Computed values

* monoclinic Ni2Co2Ti3ZrGe4 [#6]: hybrid DFT (HSE06) volume per atom 14.0 Å³/atom
* orthorhombic Cs3SbO4 [#44]: hybrid DFT (HSE06) computed band-gap energy 4.39 eV
* trigonal Bi2S3 (bismuth(III) sulfide) [#159], ε_biax = +0.8% in the (0001) plane: PET-OMAD-S (machine-learned potential) strain energy Es 0.607 meV atom⁻¹, average in-plane stress (tensile positive) 0.480 GPa
* monoclinic Sn2Hg2AsSb3 [#8]: SevenNet-l3i5 (machine-learned potential) polycrystalline transverse sound velocity 1.095 km s⁻¹, Debye temperature from elastic constants 113.1 K
* rhombohedral CdPb3S3Se [#160]: DFT (r2SCAN) electron effective mass m* 0.27 mₑ
* tetragonal TiAlAgTe4 [#82]: DFT (r2SCAN) (remark: doubtful) hole effective mass (harmonic mean over directions) 0.650 mₑ
* cubic MnAu3NaTe4 [#215], cell parameters taken from NaAu3TiTe4: DFT-PBEsol total magnetic moment per atom 0.34 μB/atom
* TiTaS2Se2 [C2/m]: rev-vdW-DF2 volume per atom 20.4 Å³/atom
* orthorhombic MoNb2Al [#71]: MACE-MPA-0 (machine-learned potential) (remark: without LO-TO splitting) top zone-centre optical mode 233 1/cm
* rhombohedral FeV3Hf2 [#166]: DFT (LDA) mean density of states in a window of roughly ±0.2 eV centred on EF 0.940 states/eV per atom
* BaLiBi [P63/mmc], +5.4% shear strain between [0001] and [1-100]: sX-LDA computed band-gap energy 0.66 eV
* tetragonal Ni2GeSi [#129], ε_biax = -3% in the (001) plane: DFT (LDA) (remark: doubtful) mean density of states in a window of roughly ±0.2 eV centred on EF 0.292 states/eV per atom
* rhombohedral Ag6Ta7 [#166]: DFT (r2SCAN) ΔEf 0.44 eV atom⁻¹
* monoclinic C4H3OsO4P [#9]: rVV10 electron effective mass m* 3.56 mₑ
* trigonal CrCdKBr6 [#149], ε_biax = +0.5% in the (0001) plane: DD-PBE0 highest spin moment of any atom 3.051 μB
* tetragonal CoHgC4N4Se4 [#82], ε_biax = +1.6% in the (001) plane: hybrid DFT (HSE06) hole effective mass (harmonic mean over directions) 2.452 mₑ, highest spin moment of any atom 2.606 μB, strain energy Es 0.639 meV atom⁻¹, average in-plane stress (tensile positive) 0.258 GPa